crystal & case & method & remark & ground-state partial charge on Si from Bader analysis [e] & Bader atomic charge q(Si) in the core-hole final state, hole charge counted [e] & Bader electron gain ΔN of the adsorbate in response to core ionization (overestimates the transferred charge) \\
\hline
hydroxylated α-cristobalite SiO$_2$(101) (single silanols, 4.9 OH/nm²) & Si atom (in C4H12NO3Si; bonded to N and 2 C, and to O of the surface) of the adsorbed product of the step O-SiMe2(NMe2)* + O3 → O-SiMe(NMe2)(CH2-OOOH)* (earlier: SiMe2(NMe2)2 binds at O-H and loses NMe2 as HNMe2), θ = 0.61 nm⁻² & r2SCAN on r2SCAN+rVV10 geometries & the product may have lower forms & 2.98 & 2.49 & 0.21 \\